- gaseous AlBr3(C2H4), name: tribromo(ethylene)aluminium: binary-encounter-Bethe (BEB) theory on G0W0 levels//ωB97X-D3(BJ) (remark: not checked against measurements) electron-impact ionization rate coefficient (Maxwellian electrons, kT = 2 eV) 6.2e-16 m³/s, electron-impact ionization rate coefficient (Maxwellian electrons, kT = 3 eV) 5.3e-15 m³/s, electron-impact ionization rate coefficient (Maxwellian electrons, kT = 5 eV) 3.4e-14 m³/s, electron-impact ionization rate coefficient (Maxwellian electrons, kT = 10 eV) 1.6e-13 m³/s
- gaseous GaCl2(iPr-amd), name: dichloro(N,N'-diisopropylacetamidinato)gallium: binary-encounter-Bethe (BEB) theory on Hartree-Fock orbitals with an ωB97M-V threshold (remark: not checked against measurements) electron-impact ionization rate coefficient (Maxwellian electrons, kT = 2 eV) 5.9e-16 m³/s, electron-impact ionization rate coefficient (Maxwellian electrons, kT = 3 eV) 5e-15 m³/s, electron-impact ionization rate coefficient (Maxwellian electrons, kT = 5 eV) 3.5e-14 m³/s, electron-impact ionization rate coefficient (Maxwellian electrons, kT = 10 eV) 2e-13 m³/s
- gaseous NiBr2, name: nickel dibromide: binary-encounter-Bethe (BEB) theory on G0W0 levels//ωB97X-D3(BJ) (remark: not checked against measurements) electron-impact ionization rate coefficient (Maxwellian electrons, kT = 2 eV) 3e-16 m³/s, electron-impact ionization rate coefficient (Maxwellian electrons, kT = 3 eV) 2.6e-15 m³/s, electron-impact ionization rate coefficient (Maxwellian electrons, kT = 5 eV) 1.7e-14 m³/s, electron-impact ionization rate coefficient (Maxwellian electrons, kT = 10 eV) 8.4e-14 m³/s
- gaseous SiH3(NMe2), name: (dimethylamino)silane: binary-encounter-Bethe (BEB) theory on G0W0 levels//ωB97X-D3(BJ) (remark: not checked against measurements) electron-impact ionization rate coefficient (Maxwellian electrons, kT = 2 eV) 3.3e-16 m³/s, electron-impact ionization rate coefficient (Maxwellian electrons, kT = 3 eV) 2.6e-15 m³/s, electron-impact ionization rate coefficient (Maxwellian electrons, kT = 5 eV) 1.7e-14 m³/s, electron-impact ionization rate coefficient (Maxwellian electrons, kT = 10 eV) 9e-14 m³/s